We ran DFT-r2SCAN on BaSrAuO₂I (C2/m) and found that its avg. distance from Ba to its 3 NNs is 2.591 angstrom and its avg. distance from Sr to its 3 NNs is 2.445 angstrom. We ran DFT-PBEsol on wurtzite-stannite Ag₂ZnSiS₄ (+2% biaxial strain in the (001) plane, other dimensions held) and found that its min. optical phonon freq. at Γ (imag. as negative) is 37.92 1/cm. We ran DFT-r2SCAN on Ti₆Zn₄AlCd (C2/m) (remark: doubtful) and found that its cell volume per atom is 16 Å3/atom. When Li₂HgSnTe₄ (I-42m) is calculated with DFT-PBEsol, the cell volume per atom is 32 Å3/atom.